DFT results

We ran r2SCAN+rVV10 on anatase TiO2:Mg,Sb (2 Mg and 4 Sb at Ti sites, 12-formula-unit cell) (most stable configuration found, cell and ions fully relaxed, P-1 symmetry) (remark: not checked against measurements) and found that its shortest lattice constant is 3.843 Å, its middle lattice constant is 3.857 Å, its longest lattice constant is 9.694 Å, its volume per formula unit is 35.92 Å³ and its largest displacement from an ideal site is 0.16 Å.